DFT results

crystal  system  method  remark  segregation energy from the film's middle (negative if favorable) [eV per Zr]
slab model of the monoclinic HfO2 (-111) surface (P21/c, free-standing, 6 cation layers)  bare, doped with 1 Zr for Hf per 44 Å² cell, dopants in the outermost cation layer  one-shot HSE06 on r2SCAN+rVV10 orbitals and geometries  the same calculation in r2SCAN+rVV10 missed its lab check  -0.117